{"formula": "Zr3CN2", "sg": "P-6m2, no. 187", "case": "C-site O, site fraction 1/6", "xc": "HSE12s", "DOS within ~0.4 eV of EF [states/eV per atom]": 0.221}
{"formula": "MgScRhPd", "sg": "F-43m, no. 216", "case": "(110) facet, d_slab = 6.7 Å", "xc": "BLYP", "remark": "doubtful: it includes the strain energy of another functional's geometry", "γ_surf [J m⁻²]": 1.03}
{"formula": "Fe2AlSi", "sg": "P4/mmm, no. 123", "xc": "MGGAC", "theoretical band-gap energy [eV]": 0.00}
{"formula": "Ti4TaRu", "sg": "C2/m, no. 12", "case": "Ti-site Zr (next to 1 Ru), site fraction 1/24", "xc": "DFT (PBEsol)", "substitution energy E_sub [eV]": 0.44}
{"formula": "ordered In0.75Ga0.25Se", "sg": "P-1, no. 2", "xc": "vdW-DF-C09", "theoretical energy gap between occupied and unoccupied states [eV]": 0.022}
{"formula": "Sr2CoVO6", "sg": "Fm-3m, no. 225", "xc": "DFT (r2SCAN)", "polycrystalline P-wave velocity [km s⁻¹]": 7.716, "S-wave velocity of the polycrystalline material [km s⁻¹]": 4.425, "Debye temperature from elastic wave velocities [K]": 659.9}
{"formula": "ordered In0.5Ga0.5As0.75Sb0.25", "sg": "Pmm2, no. 25", "case": "Ga-site Ge (next to 4 As), site fraction 1/8", "xc": "GAM", "remark": "doubtful: the k-mesh, or the interpolation on it, may be too coarse", "substitution energy E_sub [eV]": 0.74}
{"formula": "LaPS", "sg": "Pnma, no. 62", "xc": "DFT (r2SCAN)", "formation enthalpy [eV/atom]": -1.92}
{"formula": "BaCaCuAl", "sg": "R3m, no. 160", "case": "neutral Al-site vacancy, 28-atom supercell", "xc": "r²SCAN+rVV10", "DOS within ~0.4 eV of EF [states/eV per atom]": 0.861}
{"formula": "PbGe2Br6", "sg": "R-3m, no. 166", "case": "neutral Li at an interstitial site, 36-atom supercell", "xc": "r²SCANh", "remark": "doubtful", "net spin magnetisation per cell [Bohr magnetons]": 0.500, "maximum site-projected spin moment [Bohr magnetons]": 0.059}
{"formula": "YTlP2Se6", "sg": "P2_1, no. 4", "case": "Se-site Cl (site 6 of 6), with 8.33% chlorine", "xc": "hybrid DFT (HSE06)", "theoretical widest DOS gap near the Fermi level EF [eV]": 1.654, "theoretical energy gap between occupied and unoccupied states [eV]": 0.000}
{"formula": "ZnBi2F12", "sg": "P-1, no. 2", "case": "two-dimensional (2D) nanosheet, 2 monolayers", "xc": "r²SCAN+D3(BJ)", "average nearest-neighbor distance ⟨dNN⟩ [Å]": 1.989, "thickness between the outermost atoms [Å]": 15.98, "average spacing between adjacent layers [Å]": 8.333}